1. Cu$_3$Ga$_2$Y in P6$_3$/mmc, (10$\bar{1}$0) facet, thickness t = 10.6 Å: LDA mean density of states in a window of roughly ±0.2 eV centred on E$_F$ 0.458 states/eV per atom
2. Ti2InN in R3m, (11-20) surface, 6.1 Å film: r2SCAN+SOC mean density of states in a window of roughly ±0.2 eV centred on E$_F$ 0.592 states/eV per atom
3. Ti3MoRh2 in P-3m1, (10-10) surface, 11.3 Å film: AM05 mean density of states in a window of roughly ±0.2 eV centred on E$_F$ 0.652 states/eV per atom
4. GeNbSc in P4/nmm, (001) facet, thickness t = 22.1 Å: LDA mean density of states in a window of roughly ±0.2 eV centred on E$_F$ 0.944 states/eV per atom